Calculated properties

| Compound | Space group | System | Theory | Result |
|---|---|---|---|---|
| rhombohedral ErGeSe3 | R-3 | neutral Se vacancy, Se-rich conditions | HSE06+D3 | E_f 2.64 eV |
| tetragonal Bi5La3O8I4Cl4 | P4mm | - | r2SCAN+rVV10 | G-modulus 27 GPa; E 67 GPa |
| triclinic Hg2Ag2SiSe3S2 | P1 | - | DFT-LDA | computed minimum direct energy gap 0.23 eV |
| hexagonal AlMgB4 | P6/mmm | - | r2SCAN+rVV10 | cell volume per atom 8.9 Å³ per atom |
| orthorhombic WTi3N5 | Cmmm | - | r2SCAN meta-GGA | cell volume per atom 10.1 Å³ per atom |
| tetragonal Ga2Ir2La | P4/nmm | - | r2SCAN meta-GGA | total magnetic moment per atom 0.00 μ_B/atom |
| Tl2GeO3 | Cmc21 | (010) surface | r2SCAN meta-GGA | specific surface energy 0.23 J m-2 |
| hexagonal Ba4C26F5 | P-6 | - | r2SCAN meta-GGA | cell volume per atom 12.0 Å³ per atom |